First-principles data

At the r2SCAN+SOC level, Pt8PdAl2 in C2/m shows an average volume per atom of 14.9 A^3/atom.